We ran rev-vdW-DF2 on a 2D sheet of germanium selenide (two layers, turned 180°, Ge over a hollow) and found that its lattice parameter along the a axis is 3.658 Å, its average nearest-neighbour interatomic distance is 2.554 Å, its vertical distance between the top and bottom atoms is 5.967 Å and its spacing d between monolayer centers in the bilayer is 4.532 Å.